Computed values

Ca replacing Ga at the coherent twin interface with (111) twin plane in cubic gallium antimonide (F-43m, No. 216) (rotation twin, q = -1) was studied in HSE06 on r2SCAN geometries (remark: not checked against measurements), where its dopant segregation energy at the site closest to the fault plane, taken from the side of the polar fault with the lower dopant energy, negative values meaning segregation is favored equals -0.057 eV and its dopant segregation energy at the most favorable site near the fault, taken from the side of the polar fault with the lower dopant energy, negative values meaning segregation is favored equals -0.075 eV.
Within transition-state theory on r2SCAN+rVV10, the reaction [C2H5O]* + Hf(OtBu)4 → OtBu* + [C2H5O]Hf(OtBu)3 (Hf(OtBu)4 = tetrakis(tert-butoxo)hafnium) at a full inhibitor layer of ethanol (bound by EtOH → C2H5O* + ½ H2; 4.7 per nm²) on bare Cu(111) (1.48 nm² cell, gas at 10 Pa) (remark: not checked against measurements; a surface atom is drawn up, over an unknown barrier; no saddle was found; the products lie above the transition state; with estimated vibrations) is found to have a common logarithm of the net per-site reaction rate in s⁻¹ at 150 °C, competition from other reactions ignored of -16.7, a common logarithm of the net per-site reaction rate in s⁻¹ at 250 °C, competition from other reactions ignored of -13.2 and a common logarithm of the net per-site reaction rate in s⁻¹ at 350 °C, competition from other reactions ignored of -10.9.
Within PBE0-D3(BJ)//ωB97X-D3(BJ), H atom elimination from SiH2BrI upon gas-phase electron capture to leave the SiHBrI⁻ anion (remark: not checked against measurements) is found to have a 0 K thermochemical threshold energy of 0.97 eV.
An O atom (bonded to 1 In, 1 Ga and 1 Zn; 3.21 Å from the defect) at interstitial H (charge +1; as a hydroxyl; nearest metals In at 2.6 Å, In at 2.6 Å, Zn at 2.8 Å, Ga at 3.0 Å and Ga at 3.0 Å) in amorphous InGaZnO4 with a low mass density of 5.53 g cm⁻³ was studied in DFT (r2SCAN) (remark: such values missed their lab check; a learned potential made the glass), where its nuclear quadrupole coupling constant C_Q of ¹⁷O equals 4.89 MHz and its EFG tensor asymmetry equals 0.35.